Q: What does DD-PBE0 on HSE06 geometries give for Se on O's site in bixbyite In2O3 (Ia-3) (charge +1, spin 1/2, about C1 symmetry, nucleus: Se with 1 O at 2.36 Å and 4 In at 2.42 to 2.90 Å, part of the defect and with the most spin) (remark: this charge is never the stable one)?
A: The spin density integrated over the atom's Voronoi cell is 0.413 electrons.

Task: estimate the PBEsol result for Ag3Sn (Pmmn) (D0a structure, axes b < c < a, in tension along [100], other stresses relaxed).
Answer: true tensile stress at 10% strain 3.17 GPa, true tensile stress at 10.6% strain 3.10 GPa, true tensile stress at 11.2% strain 2.93 GPa and true tensile stress at 12.5% strain 2.50 GPa

Task: estimate the r²SCAN result for $\mathrm{O_{i}}$–$\mathrm{O_{i}}$ in ferroelectric orthorhombic hafnium dioxide (charge 0, at a 3-fold site of O, C1 symmetry, local vibrational mode: the highest of 2, mainly a stretch of O-O).
Answer: mode kinetic energy fraction on O at 1.46 Å from the defect's O 0.56 and proportion of the vibrational mode's kinetic energy carried by one atom of the defect's oxygen pair 0.41

Q: What does DD-PBE0 give for Cl interstitial in amorphous Ga-Zn-O (Ga:Zn = 1:5) (where at net charge -1 it sits as a chloride ion forming 2.38 Å, 2.41 Å and 2.67 Å Cl–Zn bonds, electron chemical potential at the CBM, referred to (1/2)Cl$_2$) (remark: a learned potential made the glass; not checked against measurements; one site in one model; includes a lasting rearrangement of the glass)?
A: The formation energy in charge state -1 is -2.40 eV.

Task: estimate the HSE06-D3(BJ)//r2SCAN+rVV10 with a CCSD(T) cluster correction result for the etch step (*Si)SiF3 + Br(g) → *Si• + SiBrF3(g) (Br• breaking the last Si-Si back bond; once the site has reacted with 2 F2) on mono-F-terminated Si(100)-(2×1) (one F bonded to each dimer atom) (1.18 nm² supercell) (remark: this method missed its lab check on barriers; a barrierless path may exist; its electronic state is in doubt; semilocal DFT tends to lower or remove radicals' barriers).
Answer: activation barrier relative to the adsorbed state 0.69 eV

Task: estimate the PBEsol result for the band of the antisymmetric N-H stretch of NH2 bonded to Hf and Si (one mode per cell) at the reacting site after the step N-Hf(NH2)(NMe2)2* + NH3 → N-Hf(NH2)2(NMe2)* + HNMe2 (earlier: Hf(NMe2)4 binds at N-H and loses NMe2 as HNMe2, then NH3 replaces the grafted group's NMe2 with NH2, releasing HNMe2) on β-Si$_3$N$_4$(0001) with 6.0 NH$_2$/nm² and 6.0 NH/nm² (1.5 nm² surface cell) (remark: not checked against measurements; another conformer than in r2SCAN+rVV10; the product may have lower forms; rough, from few k-points).
Answer: infrared band strength per cell, summed over the two in-plane axes 26 km/mol

Task: estimate the r²SCAN result for a $\mathrm{C_{O}}$ center in magnesium monoxide (Fm-3m, #225) (total magnetic moment 1 μB for q = +5 and 0 μB for q = +4) (remark: it has rearranged away from the named sites; one charge is never the lowest (negative U); an unsure charge correction; one charge would lose its carrier to a band; from an extrapolated curve; such barriers missed their lab check, and real ones can be far lower).
Answer: non-radiative hole-capture barrier by Marcus theory, starting from charge state +4 0.93 eV

Q: What does r2SCAN+rVV10 give for a gain peak (mostly the O-H stretch of weakly hydrogen-bonded OH bonded to three La) in the infrared difference spectrum (after less before, reacting groups only, field normal to the surface, 20 cm-1 line width) of the step O-HfCl3* + H2O → O-HfCl2(OH)* + HCl (earlier: HfCl4 binds at O-H and loses Cl as HCl) on hydroxylated (0001) face of La$_2$O$_3$ in the hexagonal phase with an areal density of 10.0 OH per nm² (1.2 nm² surface cell) (remark: such values missed their lab check in r2SCAN+rVV10; one of several forms of this termination; the product may have lower forms)?
A: The harmonic frequency is 3656 cm⁻¹.

Q: What does DD-RSH-CAM give for a $\mathrm{Ag_{Hf}}$ center in hafnium zirconate (P2$_1$, #4) (chemically ordered alloy)?
A: The zero-phonon line energy E$_{ZPL}$ for capture of an electron by the defect with charge -2 is 3.44 eV, the lattice relaxation energy for electron capture by the -2 charge state is 1.23 eV, the ⟨ħω⟩ (e⁻ capture, initial q = -2) is 68 meV, the lower limit of the Huang-Rhys parameter for electron capture at q = -2 is 18.1, the classical barrier for nonradiative electron capture in the -2 charge state is 1.00 eV and the emission peak energy for radiative electron capture in charge state -2 is 2.21 eV.

Task: estimate the LAK on r2SCAN geometries result for an O atom (bonded to 4 Zn; 3.82 Å from the defect) at interstitial H (charge -1; as a hydroxyl; nearest metals Zn at 2.2 Å, Zn at 2.5 Å, Zn at 2.6 Å, In at 2.8 Å and In at 2.9 Å) in a-In-Zn-O (cation ratio In:Zn = 1:2) (remark: such values missed their lab check; a learned potential made the glass; it may ionize in a larger cell; metals trap two of the electrons, and in HSE06 such forms are almost never as stable as charge +1).
Answer: nuclear quadrupole coupling constant C_Q of ¹⁷O 1.62 MHz

Task: estimate the r²SCAN result for O interstitial near the amorphous HfO$_2$/amorphous In$_2$O$_3$ interface (2.3 Å from interface 2 in a-In$_2$O$_3$, coordinated by 1 In and 1 O in the +2 charge state and by 3 In in the -2 charge state) (remark: one site in one model; shallow levels aren't counted).
Answer: preferred charge state for a Fermi level at the valence band top of amorphous In$_2$O$_3$ 1 e and stable defect charge for the Fermi level at the bottom of the conduction band of amorphous In$_2$O$_3$ 0.00 e

Task: estimate the PBEsol on rescaled r2SCAN geometries result for a free-standing (112) slab, 0.41 nm thick, of diplatinum silicide (I4/mmm, #139) (2-monolayer film, J ∥ [1-10], 300 K) (remark: not checked against measurements).
Answer: Sharvin conductance per unit width 3.50 G₀/nm, G$_{ballistic}$/A 0.668 ×10¹⁵ S/m², Sharvin conductance per unit area relative to the bulk value 1.23 and electrical conductivity normalized to the bulk value for the same constant relaxation time 0.693

Q: What does LAK ΔSCF on r2SCAN geometries give for an O atom (neighbours Ga at 1.91 Å (which has 4 O), Zn at 2.00 Å (4 O), Zn at 2.00 Å (4 O), Zn at 2.04 Å (4 O)) in amorphous Ga-Zn oxide (Ga:Zn = 1:2) (defect-free, quenched sample 5) (remark: not checked against measurements; a learned potential made the glass)?
A: The O 1s XPS binding energy shift vs. the mean over O atoms in the defect-free film is 0.31 eV.

Task: estimate the r2SCAN+rVV10//rev-vdW-DF2 result for the reaction Mo((CH3)3CN)2(N(CH3)2)2* → Mo((CH3)3CN)2(CH3NCH2)(N(CH3)2)* + H* on Mo(110) precovered with 14.3 Si per nm² (1.75 nm² cell) (remark: the same calculation in rev-vdW-DF2 missed its lab check on clean surfaces' barriers; the surface itself rearranges; an adsorbed state may be short-lived).
Answer: reverse activation energy relative to the separately adsorbed products 2.31 eV

Task: estimate the optB88-vdW//rev-vdW-DF2 result for Si$_3$H$_8$* on Co/Si-terminated CoSi(100) with 1.9 EtCp/nm² (supercell area of 1.56 nm²) (remark: the same calculation in rev-vdW-DF2 missed its lab check on clean surfaces; it may split as it lands; an adsorbate has partly split; an adsorbed state may be short-lived; the clean surface's cell may differ in width).
Answer: change in adsorption energy relative to the clean surface (positive = weaker binding) 0.51 eV

Task: estimate the rev-vdW-DF2//r2SCAN+rVV10 result for the ligand transfer F* + In(CH3)3 → CH3* + InF(CH3)2, which hands CH3 to a top Zr atom (originally bonded to 6 F) on β-ZrF$_4$(100) surface (1.54 nm² supercell) (remark: r2SCAN+rVV10 missed its lab check on barriers; a lower path may exist; a more strongly bound state lies off this path).
Answer: E$_a$,overall (largest rise from any state to a later one, incl. desorption) 1.91 eV

Q: What does DD-PBE0 on HSE06 geometries give for $\mathrm{Be_{Al}}$–$\mathrm{Ge_{Al}}$ in wurtzite aluminium nitride (P6$_3$mc, #186) (charge +1, spin 1/2, about C1 symmetry, nucleus: Al with 4 N at 1.86 to 1.90 Å, 1.88 Å from the atom with the most spin)?
A: The ²⁷Al C$_Q$ is -4.01 MHz and the spin density integrated over the atom's Voronoi cell is -0.001 electrons.

Q: What does r2SCAN+rVV10 give for ZrO$_2$:Eu (Pca2₁, 6.25% cation-site substitution, 1.56% of O sites vacant for charge balance) (0 GPa, Zr$_{30}$Eu$_2$O$_{63}$ quasirandom supercell, single configuration)?
A: The ECN of Eu is 6.9, the average length of bonds to Eu is 2.335 angstrom, the ECN of Zr is 6.6, the average length of bonds to Zr is 2.143 angstrom, the ECN of O is 3.4 and the average length of bonds to O is 2.149 angstrom.

Task: estimate the HSE06 ΔSCF on r2SCAN+rVV10 geometries result for an N atom (in a molecule with no bond to the surface; bonded to H and 2 C) of intact adsorbed imidazole on SiO$_2$(101) (α-cristobalite, OSiMe3: 2.4 nm⁻², OH: 2.4 nm⁻²) (areal coverage of 0.61 per square nanometer) (remark: its lab check passed, but had no case like this; one of several forms of this termination).
Answer: binding energy E$_b$ of the nitrogen 1s level with respect to the vacuum level of the surface without adsorbates (calibrated to one measured line) 406.01 eV

Task: estimate the HSE06 result for $\mathrm{S_{C}}$–$\mathrm{S_{C}}$ in 4H-carborundum (4H polytype, charge +1, spin 1/2, on the hexagonal site of C and the quasi-cubic site of C, about Cs symmetry, nucleus: Si with 4 C at 1.88 to 1.89 Å, 2.71 Å from the atom with the most spin) (remark: the isotropic part lacks core polarization).
Answer: isotropic part of the ²⁹Si hyperfine tensor 6.37 MHz and silicon-29 dipolar hyperfine coupling constant (A∥ − A$_{iso}$)/2 -1.64 MHz

Task: estimate the RPBE//rev-vdW-DF2 result for Si(CH$_3$)$_2$(OC(CH$_3$)(CHC(CH$_3$)(O))) on Cu(111) (remark: the same calculation in rev-vdW-DF2 missed its lab check).
Answer: formation energy relative to CH$_4$(g), H$_2$O(g), SiH$_4$(g) and H$_2$(g) 7.43 eV

Q: What does HSE06 ΔSCF on r2SCAN+rVV10 geometries give for an F atom (bonded to Si; one of 2 alike) of intact adsorbed SiF4 on clean (10-10)-oriented GaN surface (areal coverage of 1.01 per square nanometer) (remark: not checked against measurements; partly dissociated, with a bond stretched by over 18%)?
A: The chemical shift ΔE$_b$ of the fluorine 1s binding energy relative to fluorine bonded to silicon in SiF$_4$ vapour is -3.14 eV.

Q: What does PBEsol on r2SCAN geometries give for Al at an Ti site in a-Ti$_{42}$C$_{17}$N$_{41}$ (site average) (remark: not checked against measurements; a learned potential made the glass; only 2 sites gave a value; sites were chosen for an easy hop of the host's atom)?
A: The solute–vacancy binding energy for an adjacent Ti vacancy (positive = attraction) is 0.17 eV and the relative activation energy for vacancy hopping vs Ti (barrier difference less binding) is -0.54 eV.

Q: What does rev-vdW-DF2 give for an ordered monolayer of the carboxylic acid C7H6O2 (R-COOH → RCOO* + H*, R = phenyl, H* on a surface anion) on bare rutile SnO$_2$(110) (packing density 3.11 molecules/nm², 2 per supercell) (remark: this kind of calculation missed its lab check; sensitive to the slab's thickness)?
A: The coating thickness t (highest atom of the surface before coating to highest atom of the monolayer, H ignored) is 5.3 angstrom.

Task: estimate the r2SCAN+rVV10 result for an O atom (bonded to C and Hf) of intact adsorbed Hf(OiPr)4 on adsorbate-free Ru (0001) facet (areal coverage of 0.63 per square nanometer).
Answer: bond distance R(O–C) 1.42 angstrom, bond distance R(O–Hf) 1.93 angstrom and height above the topmost non-hydrogen atom of the adsorbate-free surface 3.8 angstrom

Task: estimate the RPBE//r2SCAN+rVV10 result for the reaction H(g) → H(surface) on initially bare Ag(111), after adsorbing 27.8 H per nm² (0.86 nm² cell) (remark: r2SCAN+rVV10 missed its lab check; a rebuilt layer, which a real surface needn't reach).
Answer: avg. reaction energy, zero to current coverage -1.73 eV

Q: What does r²SCAN give for $\mathrm{Bi_{Ge}}$–$\mathrm{C_{Ge}}$ in germanium-I (ground-state configuration in each charge state)?
A: The lowest eigenvalue of the elastic dipole tensor in charge state +1, with the Fermi level at the VBM (positive for lattice expansion) is -4.3 eV, the middle of the three eigenvalues of the elastic dipole P, charge state q = +1, Fermi level pinned at the VBM, P > 0 for expansion is -4.3 eV and the P$_1$ in the +1 charge state for E$_F$ = E$_v$ (elastic dipole principal values ordered P$_1$ ≥ P$_2$ ≥ P$_3$, positive for dilatation of the crystal) is -1.9 eV.

Q: What does r2SCAN-D4//ωB97X-D3(BJ) give for gaseous CoCp(vtms) (name: (cyclopentadienyl)(vinyltrimethylsilane)cobalt) (remark: the singlet is spin-contaminated, so the true gap is probably about twice this)?
A: The relative electronic energy of the singlet (triplet = 0) is 0.36 eV.

Q: What does PBE0-D3(BJ)//ωB97X-D3(BJ) give for the gas-phase ion-pair formation e⁻ + ScH(iPr)2 → Sc(iPr)2⁺ (rearranged) + H⁻ + e⁻ (remark: not checked against measurements)?
A: The thermodynamic threshold (T = 0 K) is 7.29 eV.

Task: estimate the ωB97M-V/SMD//B3LYP-D4 result for the NH$_3$-aided attack of water that breaks the Ge–Ge bond of the Ge cluster model GeH$_2$(OH)-GeH$_3$ in the aqueous phase (associative attack at 1 molar etchant, with 3 more water molecules included explicitly) (remark: this method missed its lab check; ωB97M-V's barriers for Ge and SiGe are far above those from measured etch rates).
Answer: gas-phase electronic contribution to the activation free energy at 25 °C 65.9 kJ mol⁻¹, solvation contribution to the Gibbs free energy of activation (implicit solvent, 25 °C) 0.2 kJ mol⁻¹, zero-point energy contribution to the Gibbs free energy of activation at 25 °C -3.0 kJ mol⁻¹, thermal enthalpy term in the activation free energy at 25 °C -2.1 kJ mol⁻¹ and −TΔS contribution to ΔG‡ at 25 °C 56.0 kJ mol⁻¹

Q: What does TASK on r2SCAN geometries give for P-4m2 InAlP$_2$ doped with 1.4×10^21 cm^-3 Se on P sites (6.25% substitution) (atomically ordered alloy, neutral dopants on a regular lattice, r2SCAN cell of the dopant-free crystal, SOC off) (remark: the same calculation in HSE06 missed its lab check; the sampled k-points may miss some valleys)?
A: The Drude effective mass of the pure host with as many conduction electrons on a homogeneous positive background is 0.455 m_e and the unscreened ħω_p (undoped host, same electron count, jellium background) is 2.03 eV.

Task: estimate the harmonic transition-state theory on optB88-vdW//rev-vdW-DF2 result for the Al(CH$_3$)$_2$Cl* → Al(CH$_3$)Cl* + CH$_3$* step on a mixed Al/Ir-terminated IrAl(110) slab carrying 2.9 co-adsorbed PF$_3$ per nm² (supercell area of 1.02 nm²) (remark: the same calculation in rev-vdW-DF2 missed its lab check on clean surfaces' barriers; a bond is so stretched that an adsorbate may be little more than its pieces; it may split as it lands; the saddle has no imaginary mode on a rigid slab; may be too fast, as any rise to the separated fragments isn't counted).
Answer: log10 k$_{fwd}$ (s⁻¹) at 200 °C 10.6, log10 k$_{fwd}$ (s⁻¹) at 300 °C 11.0 and log10 k$_{fwd}$ (s⁻¹) at 400 °C 11.3